[r2SCAN meta-GGA] monoclinic Ba4Ag2AsP [P2/m, no. 10] (remark: doubtful: two programs disagree under PBEsol): orientationally averaged effective hole mass (harmonic average) = 1.500 mₑ